Computed values

Within OFR2, trigonal C5 Nb2 Si2 Zr1 (No. 156) is found to have a density of states within about 0.4 eV of the Fermi level of 0.294 states/eV per atom. Within DFT-r2SCAN, As substituting for Ge (next to 2 Ge and 2 Sn) in SnGe (P-4m2) (1 in 16) is found to have a lattice constant a of 4.352 Å, a lattice constant c of 12.28 Å, a mean distance from the doped site to its 4 nearest neighbours of 2.649 Å and a change in volume per atom of 0.698 %. Within DFT-r2SCAN, orthorhombic Ge2 Mg2 Pb4 S7 Se1 (No. 42) (remark: doubtful) is found to have a hole mass (harmonic mean over directions) of 0.212 m_e. Within vdW-DF-C09, trigonal Ba1 Mo2 O6 (No. 162) is found to have a net moment of 0.19 μB per atom. Within DFT-HSE06, the (100) surface of SrCuIn3 (I4mm) (6.7 Å film) is found to have a work function of 3.70 eV. A Pt substitutional on Ir (site 2 of 3) in tetragonal Ge3 Ir4 La2 Ni1 (No. 115) (1 in every 12 substituted) was studied in DFT-r2SCAN, where its lattice constant a equals 4.207 Å, its lattice constant c equals 10.36 Å, its mean distance from the doped site to its 4 nearest neighbours equals 2.546 Å and its change in volume per atom equals 0.235 %. Within DFT-HSE06, neutral interstitial O in tetragonal Pd8 Pt1 (No. 139) (Pd-rich environment, 27 atoms per supercell) (remark: doubtful: it includes the strain energy of another functional's geometry) is found to have a defect formation energy of 0.73 eV. A neutral Ga vacancy (next to 2 N and 2 P) in tetragonal Ga3 N2 P1 (No. 119) (supercell of 30 atoms) was studied in DFT-HSE06, where its theoretical widest gap near the Fermi level equals 0.784 eV and its theoretical gap between filled and empty levels equals 0.000 eV. Within MACE-MPA-0 (machine-learned potential), tetragonal Ni2 Pd4 Sc1 Ti1 (No. 115) is found to have an energy of mixing from ScTiPd6 and ScTiNi6 in the P4/mmm structure of 35.33 meV/atom. Within HSE12, the rhombohedral Al1 P3(0001) surface (No. 166) (9.1 Å thick film) is found to have a theoretical band gap of 1.26 eV. Within DFT-HSE06, a neutral Al vacancy (site 1 of 5) in orthorhombic Al5 As3 Ga1 P3 (No. 25) (24-atom simulation cell, with respect to the elemental phases) (remark: doubtful: it includes the strain energy of another functional's geometry) is found to have a defect formation energy of 4.91 eV. Within DFT (LDA), Cu2AgSn3Sb3 (R3) is found to have a volume of 22.6 Å³ per atom. monoclinic ordered Hg$_{0.5}$Zn$_{0.5}$S (No. 6) was studied in DFT-HSE06, where its theoretical widest gap near the Fermi level equals 1.397 eV and its theoretical gap between filled and empty levels equals 1.397 eV. rhombohedral Ag4 Al1 Mg3 (No. 166) was studied in DFT (LDA), where its density of states within about 0.4 eV of the Fermi level equals 0.258 states/eV per atom. Within r2SCAN+D3(BJ)-ATM, the rhombohedral V$_2$O$_3$(11-20) surface (7.2 Å thick film) is found to have a net moment of 0.80 μB per atom. Within BEEF-vdW, the orthorhombic Ge1 Nb1 Ta1(001) surface (No. 62) (16.9 Å thick film) is found to have a density of states within about 0.2 eV of the Fermi level of 0.518 states/eV per atom. cubic Cr3 W1 (No. 225) was studied in PBEsol+DMFT, where its largest lasting moment of a d shell in the paramagnet equals 0.137 μB and its largest instantaneous moment of a d shell equals 2.015 μB. Within r2SCAN+rVV10, a Sc substitutional on Mg in cubic Mg2 O4 Si1 (No. 227) (1 in every 8 substituted) is found to have a net spin moment of the cell of 1 μB and a largest spin moment on one atom of 0.464 μB. Within DFT-r2SCAN, triclinic Cr1 Mg5 O18 Si6 (No. 2) (middle pair) (remark: doubtful: the cells may differ in a second way, such as a distortion that only some of them made, so their differences needn't come from the stated change) is found to have an interaction energy of the pair (negative for attraction) of -0.050 eV. An isolated sheet of monoclinic F6 In1 Rh1 (No. 12) (layer count 1) was studied in r2SCAN+D3(BJ), where its ionization potential equals 7.62 eV. Within PET-OMat-S (machine-learned potential), the rhombohedral Al1 Cu2 Ni1(11-20) surface (No. 160) (7.9 Å thick film) is found to have a surface energy of 1.52 J/m². A neutral native Hf interstitial in trigonal As2 Hf6 Pd1 (No. 157) (27-atom simulation cell, with respect to the elemental phases) was studied in r2SCAN+rVV10, where its defect formation energy equals 4.14 eV. Within DFT-r2SCAN, the orthorhombic Hg4 Mg1 Se1 Te4(100) surface (No. 44) (9.1 Å thick film) is found to have a surface energy of 0.18 J/m². Within DFT-PBEsol, a (100)-oriented film of La1 Rh1 Sb2 (roughly 13 angstroms thick, using the ordered phase's crystallographic axes, outermost lanthanum atoms replaced by lutetium) is found to have a mean distance to the nearest neighbour of 2.802 Å, a height between the outermost atoms of 11.41 Å and a distance from a replaced site to the nearest atom of the rest of the film of 2.892 Å.